Within HSE06//r²SCAN+rVV10, the reaction OH(surface) + 1/2 Cl2(g) → Cl(surface) + 1/2 O2(g) + 1/2 H2(g) on amorphous HfO<sub>2</sub> with an initial OH coverage of 6.7 nm⁻², after substitution of 0.8 OH/nm² by Cl (1.20 nm² cell) (remark: not checked against measurements; one patch of a glass that a learned potential made) is found to have a mean reaction energy (from zero up to this coverage) of 0.92 eV.
The reaction HF(g) → F(surface) + 1/2 H2(g) on F-adsorbed Si(100) (θ = 10.2 F/nm², clean starting surface: p(2×2), buckled dimers) (1.18 nm² cell) was studied in RPBE//r²SCAN+rVV10 (remark: r2SCAN+rVV10 missed its lab check on metals; a rebuilt layer, which a real surface needn't reach), where its mean reaction energy (from zero up to this coverage) equals -1.43 eV.